DFT results

When Na on C's site in 3C-SiC in F-43m (charge +3, Na relaxed off the site, no free-carrier scattering, 1e20 defects/cm³) is calculated with HSE06 (partly with r2SCAN force constants) + T-matrix and Boltzmann transport (remark: the same calculation in r2SCAN missed its lab check on dopants that give free carriers; the defect's scattering is probably a little low; from a small supercell, whose images affect the defect strongly; rough, as an atom is too loosely held to be harmonic), the average phonon-defect scattering rate at 2 THz is 420 ns⁻¹, the average phonon-defect scattering rate at 3 THz is 22 ns⁻¹, the average phonon-defect scattering rate at 4 THz is 18 ns⁻¹, the average phonon-defect scattering rate at 6 THz is 44 ns⁻¹, the average phonon-defect scattering rate at 8 THz is 170 ns⁻¹ and the average phonon-defect scattering rate at 12 THz is 160 ns⁻¹.
When Mn on Si's site in diamond cubic Si in Fd-3m (neutral, 3 unpaired electrons, 1e20 defects/cm³) is calculated with PBEsol (partly with r2SCAN force constants) + T-matrix and Boltzmann transport (remark: the same calculation in r2SCAN missed its lab check; leaves out scattering by the defect's spin or reorientation; rough, as its electronic state depends on the k-points; rough, as an atom is too loosely held to be harmonic), the average phonon-defect scattering rate at 1 THz is 790 ns⁻¹, the average phonon-defect scattering rate at 1.5 THz is 100 ns⁻¹, the average phonon-defect scattering rate at 2 THz is 55 ns⁻¹, the average phonon-defect scattering rate at 3 THz is 190 ns⁻¹, the average phonon-defect scattering rate at 4 THz is 120 ns⁻¹ and the average phonon-defect scattering rate at 6 THz is 120 ns⁻¹.
We ran HSE06 (partly with r2SCAN force constants) + T-matrix and Boltzmann transport on boron substituting for arsenic in AlAs (defects of charge -2 at 1 × 10²⁰ cm⁻³, no scattering by free electrons or holes) (remark: the same calculation in r2SCAN missed its lab check on dopants that give free carriers; the defect's scattering is probably a little low) and found that its average phonon-defect scattering rate at 0.5 THz is 0.014 ns⁻¹, its average phonon-defect scattering rate at 1 THz is 0.25 ns⁻¹, its average phonon-defect scattering rate at 1.5 THz is 1.3 ns⁻¹, its average phonon-defect scattering rate at 2 THz is 4.3 ns⁻¹, its average phonon-defect scattering rate at 3 THz is 40 ns⁻¹ and its average phonon-defect scattering rate at 4 THz is 78 ns⁻¹.
We ran PBEsol (partly with r2SCAN force constants) + T-matrix and Boltzmann transport on silicon substituting for gallium in beta-Ga2O3 (tetrahedral Ga position, defect charge +1, defect conc. 1E20/cm³, carrier–phonon scattering omitted) (remark: the same calculation in r2SCAN missed its lab check on dopants that give free carriers; the defect's scattering is probably a little low; the longest shear waves are probably too slow) and found that its average phonon-defect scattering rate at 1 THz is 0.17 ns⁻¹.
We ran PBEsol (partly with r2SCAN force constants) + T-matrix and Boltzmann transport on zinc at a substitutional site in Ge (defects of charge -2 at 1 × 10²⁰ cm⁻³, no scattering by free electrons or holes) (remark: the same calculation in r2SCAN missed its lab check on dopants that give free carriers; the host's gap nearly or wholly closes in this functional; sensitive to a small gap between the defect's levels) and found that its average phonon-defect scattering rate at 0.5 THz is 0.039 ns⁻¹, its average phonon-defect scattering rate at 1 THz is 0.75 ns⁻¹, its average phonon-defect scattering rate at 1.5 THz is 9.2 ns⁻¹, its average phonon-defect scattering rate at 2 THz is 62 ns⁻¹, its average phonon-defect scattering rate at 3 THz is 38 ns⁻¹ and its average phonon-defect scattering rate at 4 THz is 2.5 ns⁻¹.
When interstitial molybdenum in GaAs (charge q = 0, n_def = 1×10²⁰ cm⁻³) is calculated with PBEsol (partly with r2SCAN force constants) + T-matrix and Boltzmann transport (remark: the same calculation in r2SCAN missed its lab check; from a small supercell, whose images affect the defect strongly; the force constants are rough), the average phonon-defect scattering rate at 0.5 THz is 0.080 ns⁻¹, the average phonon-defect scattering rate at 1 THz is 2.4 ns⁻¹, the average phonon-defect scattering rate at 1.5 THz is 130 ns⁻¹, the average phonon-defect scattering rate at 2 THz is 110 ns⁻¹, the average phonon-defect scattering rate at 3 THz is 89 ns⁻¹ and the average phonon-defect scattering rate at 4 THz is 66 ns⁻¹.
When titanium substituting for gallium in rhombohedral GaInZnO4 in R3m (ordered approximant, net defect charge +1 e, 1×10²⁶ defects/m³, e-ph scattering omitted) is calculated with r2SCAN + T-matrix and Boltzmann transport (remark: this method missed its lab check on dopants that give free carriers; the defect's scattering is probably a little low; the real, disordered material conducts heat much less well), the average phonon-defect scattering rate at 0.5 THz is 0.0043 ns⁻¹, the average phonon-defect scattering rate at 1 THz is 0.060 ns⁻¹, the average phonon-defect scattering rate at 1.5 THz is 0.27 ns⁻¹, the average phonon-defect scattering rate at 2 THz is 0.90 ns⁻¹, the average phonon-defect scattering rate at 3 THz is 25 ns⁻¹ and the average phonon-defect scattering rate at 4 THz is 11 ns⁻¹.
When interstitial silicon in AlN (defects of charge +4 at 1 × 10²⁰ cm⁻³, no scattering by free electrons or holes) is calculated with HSE06 (partly with r2SCAN force constants) + T-matrix and Boltzmann transport (remark: the same calculation in r2SCAN missed its lab check on dopants that give free carriers; the defect's scattering is probably a little low; rough, as an atom is too loosely held to be harmonic), the average phonon-defect scattering rate at 2 THz is 8.7 ns⁻¹, the average phonon-defect scattering rate at 3 THz is 15 ns⁻¹, the average phonon-defect scattering rate at 4 THz is 120 ns⁻¹, the average phonon-defect scattering rate at 6 THz is 160 ns⁻¹, the average phonon-defect scattering rate at 8 THz is 190 ns⁻¹ and the average phonon-defect scattering rate at 12 THz is 290 ns⁻¹.